| compound | system | method | remark | result |
|---|---|---|---|---|
| a Ga vacancy near the interface of pseudomorphic Al0.25Ga0.75N on GaN(0001) | 1.0 Å into the GaN from interface 1, the Ga face, (0001), of GaN against Al0.25Ga0.75N, at a site bonded to 4 N | TASK | one site in one model; the same calculation in HSE06 missed its lab check | spacing of the (q/q−1) and (q+1/q) charge transition levels, U_eff = ε(q/q−1) − ε(q+1/q), at q = -1 0.42 eV; spacing of the (q/q−1) and (q+1/q) charge transition levels, U_eff = ε(q/q−1) − ε(q+1/q), at q = -2 0.43 eV |
| missing O atom near the interface of amorphous La2O3 with amorphous SiO2 | 6.1 Å deep in the a-La2O3 layer measured from interface 1, bonded to 4 La | HISS | one site in one model; a nearby site is lower; a lower state of another sort isn't counted; includes a wider rearrangement of the stack; not converged with the cell's size; a lower structure may be missing; the same calculation in HSE06 missed its lab check | spacing of the (q/q−1) and (q+1/q) charge transition levels, U_eff = ε(q/q−1) − ε(q+1/q), at q = +1 0.68 eV |
| arsenic vacancy near the interface of (110)-oriented GaAs with HfO2 | GaAs side of interface 1 (upper (110) face, against HfO2), 7.1 Å deep, coordinated by 4 Ga | HISS | one site in one model; the defect moves or rebonds away from this site; the same calculation in HSE06 missed its lab check | spacing of the (q/q−1) and (q+1/q) charge transition levels, U_eff = ε(q/q−1) − ε(q+1/q), at q = -1 0.58 eV; spacing of the (q/q−1) and (q+1/q) charge transition levels, U_eff = ε(q/q−1) − ε(q+1/q), at q = -2 -0.72 eV |
| a Si vacancy near the interface of SiO2 on Si0.75Ge0.25(110) strained to Si | 8.5 Å into the Si0.75Ge0.25 from interface 2, at a site bonded to 1 Ge + 3 Si | HISS | one site in one model; a nearby site is lower; a lower state of another sort isn't counted; the same calculation in HSE06 missed its lab check | spacing of the (q/q−1) and (q+1/q) charge transition levels, U_eff = ε(q/q−1) − ε(q+1/q), at q = 0 0.66 eV; spacing of the (q/q−1) and (q+1/q) charge transition levels, U_eff = ε(q/q−1) − ε(q+1/q), at q = -1 0.50 eV |
| interstitial oxygen close to the interface between Al2O3 and GaN(0001) | 5.9 Å into the GaN from interface 1, the Ga face, (0001), of GaN against Al2O3, bonded to 4 Ga at charge +2, bonded to 3 Ga + 1 N at charge 0 | HSE06 hybrid DFT | one site in one model; includes a wider rearrangement of the stack; the defect moves or rebonds away from this site; this method missed its lab check | spacing of the (q/q−1) and (q+1/q) charge transition levels, U_eff = ε(q/q−1) − ε(q+1/q), at q = +1 0.06 eV |
| interstitial H near the SiO2/4H-SiC interfaces on both polar faces (model 3) | d = 5.0 Å into a-SiO2, interface 1 (4H-SiC Si face, (0001)), 1O bonded at charge +1, 1Si bonded at charge -1 | HISS | one site in one model; the same calculation in HSE06 missed its lab check | spacing of the (q/q−1) and (q+1/q) charge transition levels, U_eff = ε(q/q−1) − ε(q+1/q), at q = 0 -1.03 eV |
| interstitial C near the interface of Al2O3 on 4H-SiC(0001) | 4.4 Å into the 4H-SiC from interface 1, the Si face, (0001), of 4H-SiC against Al2O3, bonded to 1 C + 2 Si at charge +2, bonded to 1 C + 3 Si at charge -2 | HISS | one site in one model; the same calculation in HSE06 missed its lab check | spacing of the (q/q−1) and (q+1/q) charge transition levels, U_eff = ε(q/q−1) − ε(q+1/q), at q = +1 0.72 eV; spacing of the (q/q−1) and (q+1/q) charge transition levels, U_eff = ε(q/q−1) − ε(q+1/q), at q = 0 0.90 eV; spacing of the (q/q−1) and (q+1/q) charge transition levels, U_eff = ε(q/q−1) − ε(q+1/q), at q = -1 0.52 eV |
| O_i near the o-Hf0.5Zr0.5O2(100)/a-SiO2 interface | a-SiO2, 1.2 Å from interface 1, bonding 1 O + 1 Si (charge +2) / 1 Hf + 1 Si (charge -2) | HSE06 hybrid DFT | one site in one model; includes a wider rearrangement of the stack; the defect moves or rebonds away from this site; its depth differs with its charge; this method missed its lab check | spacing of the (q/q−1) and (q+1/q) charge transition levels, U_eff = ε(q/q−1) − ε(q+1/q), at q = +1 1.12 eV; spacing of the (q/q−1) and (q+1/q) charge transition levels, U_eff = ε(q/q−1) − ε(q+1/q), at q = 0 0.96 eV |
| F interstitial near the Si(001) interface with Si4O5N2 | amorphous Si4O5N2 layer, 0.6 Å away from interface 2, bonded to 1 silicon atom(s) when the charge is +1 and 1 when it is -1 | TASK | one site in one model; includes a wider rearrangement of the stack; its rebonding leaves an atom further out short of a bond; the defect moves or rebonds away from this site; the same calculation in HSE06 missed its lab check | spacing of the (q/q−1) and (q+1/q) charge transition levels, U_eff = ε(q/q−1) − ε(q+1/q), at q = 0 0.74 eV |
| missing O atom near the interface of amorphous ZrO2 with amorphous SiO2 | 2.7 Å deep in the a-SiO2 layer measured from interface 2, bonded to 2 Si | r2SCAN meta-GGA | one site in one model; not converged with the cell's size; the same calculation in HSE06 missed its lab check | spacing of the (q/q−1) and (q+1/q) charge transition levels, U_eff = ε(q/q−1) − ε(q+1/q), at q = +1 -1.02 eV |
| Ga_Hf defect near the interface between amorphous HfO2 and the amorphous InGaZn4O7 beneath it | 1.0 Å deep in the a-HfO2 layer measured from interface 1, bonded to 7 O | TASK | one site in one model; includes a wider rearrangement of the stack; involves a charge at which the stack's own anions bond to each other; not converged with the cell's size; the same calculation in HSE06 missed its lab check | spacing of the (q/q−1) and (q+1/q) charge transition levels, U_eff = ε(q/q−1) − ε(q+1/q), at q = 0 -1.28 eV |
| Ge vacancy near the GeO2/Ge(001) interface | site with 4 bonded Ge neighbours, 7.9 Å into Ge from interface 1 | HSE06 hybrid DFT | one site in one model; not converged with the cell's size; this method missed its lab check | spacing of the (q/q−1) and (q+1/q) charge transition levels, U_eff = ε(q/q−1) − ε(q+1/q), at q = 0 0.40 eV; spacing of the (q/q−1) and (q+1/q) charge transition levels, U_eff = ε(q/q−1) − ε(q+1/q), at q = -1 0.13 eV; spacing of the (q/q−1) and (q+1/q) charge transition levels, U_eff = ε(q/q−1) − ε(q+1/q), at q = -2 0.51 eV |
| Si vacancy near the interface between SiO2 and relaxed Si0.5Ge0.5(001) | 0.8 Å into the Si0.5Ge0.5 from interface 2, at a site bonded to 1 Ge + 2 O + 1 Si | HISS | one site in one model; the defect moves or rebonds away from this site; the same calculation in HSE06 missed its lab check | spacing of the (q/q−1) and (q+1/q) charge transition levels, U_eff = ε(q/q−1) − ε(q+1/q), at q = -1 0.55 eV |
| H interstitial near the Si(001) interface with HfSiO4 | HfSiO4 on the top face of Si(001), in the amorphous HfSiO4 0.2 Å from interface 1, 1-fold Si-coordinated at charge +1, 1-fold at charge -1 | HISS | one site in one model; its rebonding leaves an atom further out short of a bond; not converged with the cell's size; its depth differs with its charge; the same calculation in HSE06 missed its lab check | spacing of the (q/q−1) and (q+1/q) charge transition levels, U_eff = ε(q/q−1) − ε(q+1/q), at q = 0 -1.58 eV |
| H_i near the a-SiO2/1L-MoS2 interface | ML MoS2, d = 0.4 Å from interface 2, coordinated by 1 O for q = +1 and by 1 S for q = -1 | TASK | one site in one model; includes a wider rearrangement of the stack; the same calculation in HSE06 missed its lab check | spacing of the (q/q−1) and (q+1/q) charge transition levels, U_eff = ε(q/q−1) − ε(q+1/q), at q = 0 0.16 eV |
| interstitial H near the interface of pseudomorphic Al0.25Ga0.75As on GaAs(001) | 2.8 Å into the Al0.25Ga0.75As from interface 1, bonded to 1 As + 1 Ga at charge +1, bonded to 1 Al at charge -1 | HSE06 hybrid DFT | one site in one model; its depth differs with its charge; this method missed its lab check | spacing of the (q/q−1) and (q+1/q) charge transition levels, U_eff = ε(q/q−1) − ε(q+1/q), at q = 0 -1.10 eV |
| interstitial H near the interface of SiO2 on relaxed Si0.25Ge0.75(001) | 8.7 Å from interface 1 on the Si0.25Ge0.75 side, q = +1: bonded to 1 Ge and 1 Si, q = -1: bonded to 1 Si | HISS | one site in one model; its depth differs with its charge; the same calculation in HSE06 missed its lab check | spacing of the (q/q−1) and (q+1/q) charge transition levels, U_eff = ε(q/q−1) − ε(q+1/q), at q = 0 -0.39 eV |
| nitrogen vacancy near the interface of (1-100)-oriented GaN with SiO2 | 6.2 Å into the GaN from interface 1, site bonded to 4 Ga | TASK | one site in one model; the same calculation in HSE06 missed its lab check | spacing of the (q/q−1) and (q+1/q) charge transition levels, U_eff = ε(q/q−1) − ε(q+1/q), at q = +2 -0.15 eV; spacing of the (q/q−1) and (q+1/q) charge transition levels, U_eff = ε(q/q−1) − ε(q+1/q), at q = +1 2.61 eV; spacing of the (q/q−1) and (q+1/q) charge transition levels, U_eff = ε(q/q−1) − ε(q+1/q), at q = 0 0.12 eV |
| O vacancy defect near the Si(001)–nitrided SiO2 interface | site with 2 bonded Si neighbours, 0.9 Å into Si from interface 1 | HSE06 hybrid DFT | one site in one model; this method missed its lab check | spacing of the (q/q−1) and (q+1/q) charge transition levels, U_eff = ε(q/q−1) − ε(q+1/q), at q = -1 -1.47 eV |
| interstitial hydrogen close to the interface between Al2O3 and Al0.25Ga0.75N(0001) | depth 4.6 Å in amorphous Al2O3 from interface 2 (N-polar (000-1) Al0.25Ga0.75N/a-Al2O3), q = +1: bonded to 1 O, q = -1: bonded to 1 Al | HISS | one site in one model; its depth differs with its charge; the same calculation in HSE06 missed its lab check | spacing of the (q/q−1) and (q+1/q) charge transition levels, U_eff = ε(q/q−1) − ε(q+1/q), at q = 0 -3.59 eV |
| V_O near the orthorhombic HfO2(100)/amorphous Al2O3 interface | o-HfO2, 0.1 Å from interface 2, 1×Al + 2×Hf coordination | r2SCAN meta-GGA | one site in one model; the same calculation in HSE06 missed its lab check | spacing of the (q/q−1) and (q+1/q) charge transition levels, U_eff = ε(q/q−1) − ε(q+1/q), at q = +1 -0.63 eV; spacing of the (q/q−1) and (q+1/q) charge transition levels, U_eff = ε(q/q−1) − ε(q+1/q), at q = 0 1.54 eV |
| P-site vacancy close to the Al2O3/InP(001) interface (In-terminated substrate) | 1.9 Å into the InP from interface 2, the lower cation-terminated (001) face of InP against Al2O3, at a site bonded to 4 In | r2SCAN meta-GGA | one site in one model; includes a wider rearrangement of the stack; the same calculation in HSE06 missed its lab check | spacing of the (q/q−1) and (q+1/q) charge transition levels, U_eff = ε(q/q−1) − ε(q+1/q), at q = -1 -0.25 eV |
| interstitial H near Si3N4 on polar GaN faces | depth 5.0 Å in amorphous Si3N4 from interface 1 (Ga-polar (0001) GaN/a-Si3N4), q = +1: bonded to 1 N, q = -1: bonded to 1 Si | r2SCAN meta-GGA | one site in one model; its depth differs with its charge; the same calculation in HSE06 missed its lab check | spacing of the (q/q−1) and (q+1/q) charge transition levels, U_eff = ε(q/q−1) − ε(q+1/q), at q = 0 -2.97 eV |
| a Si vacancy near the interface of Si2N2O on Si(001) | 3.5 Å into the Si from interface 2, at a site bonded to 4 Si | HSE06 hybrid DFT | one site in one model; a nearby site is lower; a lower state of another sort isn't counted; includes a wider rearrangement of the stack; the carrier is trapped on other atoms nearby; its rebonding leaves an atom further out short of a bond; not converged with the cell's size; this method missed its lab check | spacing of the (q/q−1) and (q+1/q) charge transition levels, U_eff = ε(q/q−1) − ε(q+1/q), at q = 0 0.37 eV |